Calculated properties

Formula & Space group & Functional & Electron population outside the atomic regions per formula unit \\
\hline
YZr5 & #189 & r²SCAN & 0.05 \\
Mg6InGa6 & #71 & r²SCAN & 0.25 \\